{"formula": "C4H9NO4Se", "sg": "Pc", "case": "+0.8% biaxial strain in the (001) plane", "xc": "r2SCAN+D3(BJ)", "a-axis length [angstrom]": 7.177, "b-axis length [angstrom]": 4.888, "cell length c [angstrom]": 11.99, "volumetric mass density [g cm⁻³]": 1.921, "⟨dNN⟩ [angstrom]": 1.153, "minimum first-shell distance around H [angstrom]": 1.024}